First-principles data

According to PBEsol, monoclinic Bi3 Ga2 Sb1 Tl2 (Pm, monoclinic) has an average distance from the Tl site to its 12 nearest neighbors of 3.608 angstrom.